intermetallic CaYAuAg [F-43m] | PBEsol | bulk modulus B: 70 GPa
hafnium titanium platinum antimonide (HfTi2Pt4Sb4) [I-42m] | BEEF-vdW | conduction-band effective mass: 0.82 m0
Cs2KZrOH5 [I4mm] | DD-RSH-CAM+SOC | calculated minimum direct band gap: 5.355 eV
intermetallic Ti2HfNi [P4/mmm] | vdW-DF-cx | average volume per atom: 15.9 Å³ per atom